Calculated properties

According to transition-state theory on rev-vdW-DF2//r²SCAN+rVV10, tricarbonyl(trimethylenemethane)ruthenium adsorbed on hydroxylated m-HfO2(-111) (2.3 terminal OH/nm², 2.3 bridging OH/nm²) (surface cell area 1.31 nm²) (remark: not checked against measurements) has an Arrhenius activation energy for molecular desorption (250 °C) of 0.56 eV, a log10[k_des,mol (s⁻¹)] at 150 °C of 11.2 and a log10[k_des,mol (s⁻¹)] at 250 °C of 12.5.
According to transition-state theory on r²SCAN+rVV10, HfCl4 adsorbed on a full inhibitor layer of benzoic acid (bound by PhCOOH + OH* → C7H5O2* + H2O; 3.4 per nm²), less one molecule per cell, on a-SiO2 with an OH site density of 4.1 sites/nm² (surface cell area 1.45 nm²) (remark: not checked against measurements; one patch of a glass that a learned potential made; the slab has a lower form; with estimated vibrations) has an Arrhenius activation energy for molecular desorption (250 °C) of 1.58 eV, a log10 of the attempt frequency for molecular desorption in s⁻¹ at 250 °C of 18.3, a log10[k_des,mol (s⁻¹)] at 150 °C of -0.5, a log10[k_des,mol (s⁻¹)] at 250 °C of 3.1 and a log10[k_des,mol (s⁻¹)] at 350 °C of 5.5.